Computed values

compound  system  theory  In-F distance (breaking bond) [angstrom]  Mayer bond order of the breaking In–F bond  H-P distance (breaking bond) [angstrom]  Mayer bond order of the breaking H–P bond  incipient In–P bond distance [angstrom]  Mayer bond order of the forming In-P bond
the transition state of the gas-phase protolysis InF3 + PH3 → In(PH2)F2 + HF  singlet path  ωB97X-D3(BJ)  2.16  0.42  1.62  0.60  2.49  0.78